First-principles data

Calculations on Ge substituting for Al in SrAl2Te4 (Cccm) (1 in 8) with r2SCAN yield a lattice parameter along the a axis of 6.782 Å, a cell length b of 11.86 Å, a c of 11.88 Å, a ⟨d_NN⟩ (dopant site, 4-fold coordination) of 2.733 Å and a relative change in volume per atom of 0.225 %.
Calculations on a W_{Hf} center in hafnium indium nitride (Hf2InN) (#194) (1 in 16) with r2SCAN yield a lattice parameter along the a axis of 3.212 Å, a c of 14.80 Å, a ⟨d_NN⟩ (dopant site, 3-fold coordination) of 2.247 Å and a relative change in volume per atom of -1.218 %.
Calculations on europium chromium arsenide (EuCr2As2) (#71) with PBEsol yield a lattice parameter along the a axis of 3.853 Å, a cell length b of 3.855 Å and a c of 11.98 Å.
Calculations on a S_{As} center in AgAl3As2Se2 (#115) (1 in 8) with r2SCAN yield a lattice parameter along the a axis of 3.993 Å, a c of 11.87 Å, a ⟨d_NN⟩ (dopant site, 4-fold coordination) of 2.444 Å and a relative change in volume per atom of -0.574 %.
Calculations on a (0001)-oriented film of barium nickel fluoride (Ba2NiF6) (about 9 Å thick (on the ordered crystal's own axes)) with PBEsol yield a lattice parameter along the a axis of 5.692 Å and a ⟨d_NN⟩ of 2.147 Å.
Calculations on a Cl_{S} center in SSiY2 (#141) (25% Cl) with r2SCAN yield a lattice parameter along the a axis of 5.706 Å, a c of 11.50 Å, a ⟨d_NN⟩ (dopant site, 6-fold coordination) of 2.940 Å and a relative change in volume per atom of 0.469 %.
Calculations on Ba2YHfO6 (Fm-3m) with r2SCAN yield a lattice parameter along the a axis of 8.593 Å.
Calculations on a Br_{S} center (site 2 of 2) in AgS2SeY4 (#10) (1 in 8) with r2SCAN yield a lattice parameter along the a axis of 7.024 Å, a cell length b of 3.964 Å, a c of 7.084 Å, a ⟨d_NN⟩ (dopant site, 6-fold coordination) of 2.996 Å and a relative change in volume per atom of 1.608 %.
Calculations on intermetallic Y3PtGa3Sn2 (#157) with r2SCAN yield a lattice parameter along the a axis of 7.305 Å and a c of 4.317 Å.
With r2SCAN, we obtain for Ge2Si7C (Cm) a lattice parameter along the a axis of 6.506 Å, a cell length b of 3.757 Å, a c of 15.51 Å, a mass per unit volume of 3.132 g/cm^3, a ⟨d_NN⟩ of 2.232 Å and an average distance between Ge and its 4 nearest neighbours of 2.322 Å.
With r2SCAN, we obtain for In substituting for Zr in monoclinic ZrO2 (P21/c) (1 in 16) a lattice parameter along the a axis of 5.185 Å, a cell length b of 5.216 Å, a c of 5.338 Å, a ⟨d_NN⟩ (dopant site, 7-fold coordination) of 2.224 Å and a relative change in volume per atom of 0.531 %.
Calculations on a Ge_{Si} center in NSi3Zr5 (#193) (1 in 12) with r2SCAN yield a lattice parameter along the a axis of 7.930 Å, a c of 5.613 Å, a ⟨d_NN⟩ (dopant site, 13-fold coordination) of 3.029 Å and a relative change in volume per atom of 0.231 %.
Calculations on Ni substituting for Au in PdAu2In (P4/mmm) (1 in 16) with r2SCAN yield a lattice parameter along the a axis of 4.046 Å, a c of 4.212 Å, a ⟨d_NN⟩ (dopant site, 12-fold coordination) of 2.837 Å and a relative change in volume per atom of -1.282 %.
With r2SCAN, we obtain for intermetallic SrMgInAl2 (#44) a lattice parameter along the a axis of 4.504 Å, a cell length b of 4.566 Å and a c of 12.10 Å.
With r2SCAN, we obtain for intermetallic HfZrMoZn (#216) a lattice parameter along the a axis of 6.646 Å, a mass per unit volume of 9.754 g/cm^3, a ⟨d_NN⟩ of 2.878 Å and a closest atom–atom distance of 2.878 Å.
Calculations on cadmium zinc tin oxide (CdZn3SnO6) (#160) with r2SCAN yield a lattice parameter along the a axis of 3.382 Å and a c of 41.85 Å.
With r2SCAN, we obtain for Br substituting for S in ZrPS (C2/m) (1 in 10) a lattice parameter along the a axis of 6.094 Å, a cell length b of 12.41 Å, a c of 3.599 Å, a ⟨d_NN⟩ (dopant site, 4-fold coordination) of 2.749 Å and a relative change in volume per atom of 0.958 %.
Calculations on a sheet of V2Sn2S3Se5 with r2SCAN yield a lattice parameter along the a axis of 3.584 Å, a cell length b of 12.52 Å and a height difference Δz between the highest and lowest atoms of 3.274 Å.
Calculations on Pb substituting for In in InAu2Bi (Pmmn) (1 in 8) with r2SCAN yield a lattice parameter along the a axis of 4.438 Å, a cell length b of 5.559 Å, a c of 7.850 Å, a ⟨d_NN⟩ (dopant site, 6-fold coordination) of 2.955 Å and a relative change in volume per atom of 0.734 %.
With r2SCAN, we obtain for P substituting for O in pyrite-type PbO2 (Pa-3) (1 in 16) a lattice parameter along the a axis of 5.515 Å, a ⟨d_NN⟩ (dopant site, 3-fold coordination) of 2.224 Å and a relative change in volume per atom of 8.343 %.
With r2SCAN, we obtain for Ni substituting for Cu (next to 6 Cu, 3 Mg and 3 Sr) in SrMg3Cu8 (P3m1) (1 in 24) a lattice parameter along the a axis of 5.018 Å, a c of 8.384 Å, a ⟨d_NN⟩ (dopant site, 12-fold coordination) of 2.785 Å and a relative change in volume per atom of -0.502 %.
Calculations on Hf substituting for V in a sheet of V2CdBr6 (1 in 10) with r2SCAN (remark: doubtful) yield a lattice parameter along the a axis of 3.869 Å, a cell length b of 20.27 Å, a height difference Δz between the highest and lowest atoms of 3.240 Å, a ⟨d_NN⟩ (dopant site, 6-fold coordination) of 2.723 Å and a relative variation of the area per atom of -0.095 %.
Calculations on CHf4N4Zr (#107) with r2SCAN yield a lattice parameter along the a axis of 3.224 Å and a c of 22.83 Å.
With r2SCAN, we obtain for Sr2AuZn4Sn3 (P-4m2) a lattice parameter along the a axis of 4.514 Å and a c of 11.33 Å.